| crystal | space group | functional | bulk modulus under hydrostatic pressure [GPa] |
|---|---|---|---|
| Al2 I1 Li1 Se3 | Cm | r²SCAN+rVV10, under hydrostatic pressure | 30 |
| NaPb2SbTe4 | C2/m | r²SCAN+rVV10, under hydrostatic pressure | 35 |
| As3 Cl2 Li1 O4 | P1 | r²SCAN+rVV10, under hydrostatic pressure | 32 |
| Pd1 S6 Zr3 | P31m | r²SCAN, under hydrostatic pressure | 50 |